In6PNAs2Sb2 (space group Cm) was studied in PBEsol, where its enthalpy of mixing ΔH_mix from the Cm end members In3PAsSb and In3NAsSb equals 1.358 meV atom⁻¹.